First-principles data

Calculations on BaZnGa [No. 187] with r²SCAN yield a ratio of the two largest principal plasma energies (smaller/larger) of 1, a flat-surface solar absorptance of 43 %, a visible light transmittance of a film 10 nm thick of 50 %, a quasi-static Q_LSPR (−ε_1/ε_2) at 633 nm of 0.74, a reflectance (633 nm) of 58 % and a reflectance difference between polarizations at 633 nm of 34 points.
With r²SCAN, we obtain for manganese tetraboride [No. 58] a ratio of the two largest principal plasma energies (smaller/larger) of 0.91, a flat-surface solar absorptance of 57 %, a visible light transmittance of a film 10 nm thick of 27 %, a quasi-static Q_LSPR (−ε_1/ε_2) at 633 nm of 0.00, a reflectance (633 nm) of 44 % and a reflectance difference between polarizations at 633 nm of 10 points.
With r2SCAN+D4, we obtain for Rh3Al4 [No. 166] a ratio of the two largest principal plasma energies (smaller/larger) of 1, a flat-surface solar absorptance of 39 % and a reflectance difference between polarizations at 1064 nm of 6 points.
With r²SCAN, we obtain for Sc3IrZn2 [No. 65] a ratio of the two largest principal plasma energies (smaller/larger) of 0.92, a flat-surface solar absorptance of 46 %, a visible light transmittance of a film 10 nm thick of 31 %, a quasi-static Q_LSPR (−ε_1/ε_2) at 633 nm of 0.09, a reflectance (633 nm) of 52 % and a reflectance difference between polarizations at 633 nm of 8 points.
With r²SCAN, we obtain for ScOsGe [No. 189] a ratio of the two largest principal plasma energies (smaller/larger) of 0.19, a flat-surface solar absorptance of 49 %, a visible light transmittance of a film 10 nm thick of 22 %, a quasi-static Q_LSPR (−ε_1/ε_2) at 633 nm of 0.00, a reflectance (633 nm) of 53 % and a reflectance difference between polarizations at 633 nm of 1 points.
With r2SCAN+rVV10, we obtain for Sc3Tc [No. 194] a ratio of the two largest principal plasma energies (smaller/larger) of 0.93, a flat-surface solar absorptance of 38 %, a visible light transmittance of a film 10 nm thick of 19 %, a quasi-static Q_LSPR (−ε_1/ε_2) at 633 nm of 0.17, a reflectance (633 nm) of 61 % and a reflectance difference between polarizations at 633 nm of 1 points.
Calculations on Heusler Ni2MnGe [Fm-3m] with r²SCAN yield a ratio of the two largest principal plasma energies (smaller/larger) of 1, a flat-surface solar absorptance of 44 %, a visible light transmittance of a film 200 nm thick of 0.00 %, a quasi-static Q_LSPR (−ε_1/ε_2) at 555 nm of 0.00, a reflectance (555 nm) of 49 % and a reflectance difference between polarizations at 555 nm of 0 points.
Calculations on Ti2In2N [No. 166] with r²SCAN yield a ratio of the two largest principal plasma energies (smaller/larger) of 1, a flat-surface solar absorptance of 38 %, a visible light transmittance of a film 200 nm thick of 0.00 %, a quasi-static Q_LSPR (−ε_1/ε_2) at 555 nm of 0.00, a reflectance (555 nm) of 61 % and a reflectance difference between polarizations at 555 nm of 8 points.
Calculations on ScCoGa5 [P4/mmm] with r²SCAN yield a ratio of the two largest principal plasma energies (smaller/larger) of 1, a flat-surface solar absorptance of 43 %, a visible light transmittance of a film 200 nm thick of 0.00 %, a quasi-static Q_LSPR (−ε_1/ε_2) at 555 nm of 0.00, a reflectance (555 nm) of 54 % and a reflectance difference between polarizations at 555 nm of 7 points.
Calculations on CuGa2Te4 [No. 121] with r2SCAN+rVV10 yield a ratio of the two largest principal plasma energies (smaller/larger) of 1, a flat-surface solar absorptance of 67 %, a visible light transmittance of a film 10 nm thick of 63 %, a quasi-static Q_LSPR (−ε_1/ε_2) at 633 nm of 0.00, a reflectance (633 nm) of 22 % and a reflectance difference between polarizations at 633 nm of 10 points.
With r²SCAN, we obtain for Ta2NbAu2 [No. 139] a ratio of the two largest principal plasma energies (smaller/larger) of 1, a flat-surface solar absorptance of 45 %, a visible light transmittance of a film 10 nm thick of 19 %, a quasi-static Q_LSPR (−ε_1/ε_2) at 633 nm of 0.00, a reflectance (633 nm) of 51 % and a reflectance difference between polarizations at 633 nm of 1 points.
Calculations on ScMg2Sn [No. 139] with r2SCAN+rVV10 yield a ratio of the two largest principal plasma energies (smaller/larger) of 0.85, a flat-surface solar absorptance of 36 %, a visible light transmittance of a film 200 nm thick of 0.00 %, a quasi-static Q_LSPR (−ε_1/ε_2) at 555 nm of 0.11, a reflectance (555 nm) of 50 % and a reflectance difference between polarizations at 555 nm of 5 points.
Calculations on Sc4GeSe3 [I4/mmm] with r²SCAN yield a ratio of the two largest principal plasma energies (smaller/larger) of 1, a flat-surface solar absorptance of 57 %, a visible light transmittance of a film 10 nm thick of 44 %, a quasi-static Q_LSPR (−ε_1/ε_2) at 633 nm of 0.00, a reflectance (633 nm) of 33 % and a reflectance difference between polarizations at 633 nm of 1 points.
With r2SCAN+rVV10, we obtain for Sn5SbTe4 [No. 166] a ratio of the two largest principal plasma energies (smaller/larger) of 0.96, a flat-surface solar absorptance of 30 %, a visible light transmittance of a film 200 nm thick of 0.00 %, a quasi-static Q_LSPR (−ε_1/ε_2) at 555 nm of 0.61, a reflectance (555 nm) of 71 % and a reflectance difference between polarizations at 555 nm of 1 points.
With r2SCAN+rVV10, we obtain for Sn3Te [No. 123] a ratio of the two largest principal plasma energies (smaller/larger) of 0.92, a flat-surface solar absorptance of 24 %, a visible light transmittance of a film 10 nm thick of 12 %, a quasi-static Q_LSPR (−ε_1/ε_2) at 1064 nm of 0.24, a reflectance (1064 nm) of 69 % and a reflectance difference between polarizations at 1064 nm of 2 points.
With r²SCAN, we obtain for TaRu3 [P-6m2] a ratio of the two largest principal plasma energies (smaller/larger) of 1, a flat-surface solar absorptance of 29 %, a visible light transmittance of a film 200 nm thick of 0.00 %, a quasi-static Q_LSPR (−ε_1/ε_2) at 555 nm of 0.14, a reflectance (555 nm) of 70 % and a reflectance difference between polarizations at 555 nm of 3 points.
Calculations on Ta5Ge3 [No. 140] with r²SCAN yield a ratio of the two largest principal plasma energies (smaller/larger) of 1, a flat-surface solar absorptance of 44 %, a visible light transmittance of a film 200 nm thick of 0.00 %, a quasi-static Q_LSPR (−ε_1/ε_2) at 555 nm of 0.00, a reflectance (555 nm) of 50 % and a reflectance difference between polarizations at 555 nm of 4 points.
With r²SCAN, we obtain for SrNiSn2 [No. 63] a ratio of the two largest principal plasma energies (smaller/larger) of 0.90, a flat-surface solar absorptance of 47 %, a visible light transmittance of a film 200 nm thick of 0.00 %, a quasi-static Q_LSPR (−ε_1/ε_2) at 555 nm of 0.00, a reflectance (555 nm) of 41 % and a reflectance difference between polarizations at 555 nm of 7 points.
Calculations on Zr2Fe3Ge [No. 194] with r²SCAN yield a ratio of the two largest principal plasma energies (smaller/larger) of 0.75, a flat-surface solar absorptance of 41 %, a visible light transmittance of a film 10 nm thick of 20 %, a quasi-static Q_LSPR (−ε_1/ε_2) at 633 nm of 0.01, a reflectance (633 nm) of 59 % and a reflectance difference between polarizations at 633 nm of 1 points.
With r²SCAN, we obtain for PaSc2Fe [No. 63] a ratio of the two largest principal plasma energies (smaller/larger) of 0.91, a flat-surface solar absorptance of 42 %, a visible light transmittance of a film 200 nm thick of 0.00 %, a quasi-static Q_LSPR (−ε_1/ε_2) at 555 nm of 0.00, a reflectance (555 nm) of 54 % and a reflectance difference between polarizations at 555 nm of 10 points.
Calculations on ZrTa5C5 [C2/m] with r²SCAN yield a ratio of the two largest principal plasma energies (smaller/larger) of 0.97, a flat-surface solar absorptance of 46 %, a visible light transmittance of a film 10 nm thick of 24 %, a quasi-static Q_LSPR (−ε_1/ε_2) at 633 nm of 0.00, a reflectance (633 nm) of 49 % and a reflectance difference between polarizations at 633 nm of 6 points.
Calculations on LiSr3Cd [No. 63] with r2SCAN+rVV10 yield a ratio of the two largest principal plasma energies (smaller/larger) of 1, a flat-surface solar absorptance of 35 %, a visible light transmittance of a film 10 nm thick of 63 %, a quasi-static Q_LSPR (−ε_1/ε_2) at 633 nm of 1.38, a reflectance (633 nm) of 67 % and a reflectance difference between polarizations at 633 nm of 4 points.
Calculations on Sb4SiSe4 [No. 164] with r2SCAN+D4 (remark: only rough, in a semimetal) yield a ratio of the two largest principal plasma energies (smaller/larger) of 1.
With r²SCAN, we obtain for LaMg2Bi2 [No. 164] a ratio of the two largest principal plasma energies (smaller/larger) of 1, a flat-surface solar absorptance of 60 %, a visible light transmittance of a film 10 nm thick of 30 %, a quasi-static Q_LSPR (−ε_1/ε_2) at 633 nm of 0.00, a reflectance (633 nm) of 40 % and a reflectance difference between polarizations at 633 nm of 9 points.